r2SCAN gives an O atom (neighbours Ga at 1.82 Å (which has 3 O), Zn at 1.98 Å (4 O), In at 2.14 Å (5 O); 2.84 Å from the defect) at an O vacancy (charge +1; the missing O was bonded to 1 In and 2 Ga; nearest metals Ga at 1.7 Å, In at 2.2 Å, Ga at 2.5 Å, Zn at 3.0 Å and Ga at 3.5 Å) in amorphous InGaZnO4 with a low mass density of 5.53 g cm⁻³ (remark: a learned potential made the glass; it may ionize in a larger cell; this form is never the stable one in HSE06) a net s spin on the atom (in its PAW sphere) of 0.004 electrons and a net p spin on the atom (in its PAW sphere) of 0.062 electrons.